rev-vdW-DF2 run on NbFeSe₄ (P2/m), under an applied pressure of 1 GPa finished: V/N = 20 Å^3/atom
PET-OMAD-S+D3(BJ) (machine-learned potential) run on normal spinel Mg2SnO4 (Fd-3m) finished: V/N = 11 Å^3/atom
PBEsol run on Ti₂ZrHfO₈ (Cm), ε = -3% along [010], all other strain components zero finished: strain-induced change in total energy = 10.37 meV per atom, stress along the uniaxial loading direction (positive for tension) = -8.360 GPa
PBE run on SnGe₉ (Cm) finished: heat of formation = 0.0 eV per atom
PBE+D3(BJ) run on A7 Sb, starting from the R3̄m structure (remark: doubtful) finished: DOS near EF (about ±0.4 eV) = 0.188 states/eV per atom
r2SCAN run on Zn₂Cd₂S₃Se (P3m1) finished: directional harmonic mean hole mass ⟨1/mh*⟩⁻¹ = 0.382 m0
HSE06@PBE run on SnBaS₂ (P2₁/c) finished: computed E_gap = 2.3 eV; vs measured: band gap = 2.4 eV (monoclinic)
SCAN run on CeCu2Ge2 (I4/mmm) (remark: doubtful: it includes the strain energy of another functional's geometry) finished: heat of formation = -0.6 eV per atom